First-principles data

r2SCAN with spin–orbit coupling run on MgN₆Si₂Sr₄ (Fddd, orthorhombic), hole carriers finished: peak thermoelectric power factor per relaxation time at 300 K = 17 ×10¹⁰ W/(m K² s), peak thermoelectric power factor per relaxation time at 600 K = 28 ×10¹⁰ W/(m K² s), peak thermoelectric power factor per relaxation time at 900 K = 36 ×10¹⁰ W/(m K² s)
r2SCAN with spin–orbit coupling run on InGa2AlO6 (C2/c), electrons finished: peak thermoelectric power factor per relaxation time at 300 K = 2.2 ×10¹⁰ W/(m K² s), peak thermoelectric power factor per relaxation time at 600 K = 6.1 ×10¹⁰ W/(m K² s), peak thermoelectric power factor per relaxation time at 900 K = 11 ×10¹⁰ W/(m K² s)
HSE06 with spin–orbit coupling run on S₄SiSr₂ (P2₁/m, monoclinic), electron transport finished: maximum power factor divided by relaxation time at 600 K with a Seebeck coefficient magnitude of at least 100 μV/K = 13 ×10¹⁰ W/(m K² s)
HSE06 with spin–orbit coupling run on B₂Cd₂O₅ (P-1, triclinic), electron transport finished: peak thermoelectric power factor per relaxation time at 300 K = 2.8 ×10¹⁰ W/(m K² s), peak thermoelectric power factor per relaxation time at 600 K = 7.7 ×10¹⁰ W/(m K² s), peak thermoelectric power factor per relaxation time at 900 K = 14 ×10¹⁰ W/(m K² s)
HSE06 with spin–orbit coupling run on K₃O₇ScSi₂ (P6₃/mmc, hexagonal), hole carriers finished: peak thermoelectric power factor per relaxation time at 300 K = 7.7 ×10¹⁰ W/(m K² s), peak thermoelectric power factor per relaxation time at 600 K = 16 ×10¹⁰ W/(m K² s), peak thermoelectric power factor per relaxation time at 900 K = 26 ×10¹⁰ W/(m K² s)
HSE06 with spin–orbit coupling run on hexagonal Rb₃Sb (P6₃/mmc, hexagonal), hole carriers finished: peak thermoelectric power factor per relaxation time at 300 K = 19 ×10¹⁰ W/(m K² s), peak thermoelectric power factor per relaxation time at 600 K = 19 ×10¹⁰ W/(m K² s), peak thermoelectric power factor per relaxation time at 900 K = 16 ×10¹⁰ W/(m K² s)
HSE06 with spin–orbit coupling run on 1:2 ordered perovskite Ba₃CaO₉Ta₂, electron transport finished: maximum power factor divided by relaxation time at 300 K with a Seebeck coefficient magnitude of at least 100 μV/K = 11 ×10¹⁰ W/(m K² s)
HSE06 with spin–orbit coupling run on mercury beryllium telluride Hg₃BeTe₄ (I-42m, tetragonal), hole carriers finished: peak thermoelectric power factor per relaxation time at 300 K = 5.0 ×10¹⁰ W/(m K² s), peak thermoelectric power factor per relaxation time at 600 K = 14 ×10¹⁰ W/(m K² s), peak thermoelectric power factor per relaxation time at 900 K = 26 ×10¹⁰ W/(m K² s)
r2SCAN with spin–orbit coupling run on AsBi₂S₂ (C2/m, monoclinic), electron transport (remark: The undoped crystal's own electrons and holes change the coefficient by 10 μV/K or more up to 10¹⁹ per cm³ at 300 K, up to 10²⁰ at 600 K and up to 10²⁰ at 900 K, and the second set's often at heavier doping and lower temperature too. Those values hang on the gap, and on giving electrons and holes the same relaxation time. r2SCAN usually makes a gap too narrow. HSE06 gives these bands a gap of 0.12 eV) finished: maximum power factor divided by relaxation time at 900 K with a Seebeck coefficient magnitude of at least 100 μV/K = 30 ×10¹⁰ W/(m K² s)
HSE06 with spin–orbit coupling run on SrGeF6 (R-3), electrons finished: peak thermoelectric power factor per relaxation time at 300 K = 3.2 ×10¹⁰ W/(m K² s), peak thermoelectric power factor per relaxation time at 600 K = 9.0 ×10¹⁰ W/(m K² s), peak thermoelectric power factor per relaxation time at 900 K = 16 ×10¹⁰ W/(m K² s)
HSE06 with spin–orbit coupling run on Ag₂CuPSe₄ (I-4, tetragonal), electron transport finished: maximum power factor divided by relaxation time at 300 K with a Seebeck coefficient magnitude of at least 100 μV/K = 1.4 ×10¹⁰ W/(m K² s), maximum power factor divided by relaxation time at 600 K with a Seebeck coefficient magnitude of at least 100 μV/K = 4.0 ×10¹⁰ W/(m K² s)
r2SCAN with spin–orbit coupling run on cobalt palladium phosphide CoPdP (P4/nmm, tetragonal), electron transport (remark: The undoped crystal's own electrons and holes change the coefficient by 10 μV/K or more up to 10²¹ per cm³ at 300 K, up to 10²¹ at 600 K and up to 10²¹ at 900 K, and the second set's often at heavier doping and lower temperature too. Those values hang on the overlap, and on giving electrons and holes the same relaxation time. r2SCAN can close a real gap. HSE06 gives these bands no gap) finished: peak thermoelectric power factor per relaxation time at 300 K = 14 ×10¹⁰ W/(m K² s), peak thermoelectric power factor per relaxation time at 600 K = 31 ×10¹⁰ W/(m K² s), peak thermoelectric power factor per relaxation time at 900 K = 32 ×10¹⁰ W/(m K² s)
HSE06 with spin–orbit coupling run on potassium cadmium antimonide KCdSb (P4/nmm, tetragonal), electron transport finished: peak thermoelectric power factor per relaxation time at 300 K = 5.9 ×10¹⁰ W/(m K² s), peak thermoelectric power factor per relaxation time at 600 K = 12 ×10¹⁰ W/(m K² s), peak thermoelectric power factor per relaxation time at 900 K = 15 ×10¹⁰ W/(m K² s)
r2SCAN with spin–orbit coupling run on strontium yttrium fluoride SrY₂F₈ (C2/m, monoclinic), hole carriers (remark: The holes are so heavy that they may hop rather than move in bands, which the calculation assumes) finished: peak thermoelectric power factor per relaxation time at 300 K = 8.8 ×10¹⁰ W/(m K² s), peak thermoelectric power factor per relaxation time at 600 K = 8.5 ×10¹⁰ W/(m K² s), peak thermoelectric power factor per relaxation time at 900 K = 9.6 ×10¹⁰ W/(m K² s)
HSE06 with spin–orbit coupling run on strontium titanium tin oxide Sr₂TiSnO₆ (C2/m, monoclinic), hole carriers finished: peak thermoelectric power factor per relaxation time at 300 K = 26 ×10¹⁰ W/(m K² s), peak thermoelectric power factor per relaxation time at 600 K = 52 ×10¹⁰ W/(m K² s), peak thermoelectric power factor per relaxation time at 900 K = 67 ×10¹⁰ W/(m K² s)
HSE06 with spin–orbit coupling run on vanadium phosphide VP₂ (C2/m, monoclinic), electron transport finished: peak thermoelectric power factor per relaxation time at 300 K = 4.6 ×10¹⁰ W/(m K² s), peak thermoelectric power factor per relaxation time at 600 K = 15 ×10¹⁰ W/(m K² s), peak thermoelectric power factor per relaxation time at 900 K = 24 ×10¹⁰ W/(m K² s)